Calculated properties

formula & system & method & Cr–O distance to the 2 nearest O neighbors [angstrom] & longitudinal force constant Φ$_L$(Cr–O) for the 2 O atoms nearest to Cr [eV/Å²] & Cr–O distance (3rd to 4th nearest O atoms) [angstrom] & spring constant for stretching between chromium and the 3rd to 4th closest oxygen atoms [eV/Å²] \\
\hline
ZnO (zinc(II) oxide) & Cr substitutional on Zn (Cr$_\text{Zn}$), charge +1, 3 unpaired electrons & DFT (r2SCAN) & 1.89 & 11.7 & 1.92 & 8.2 \\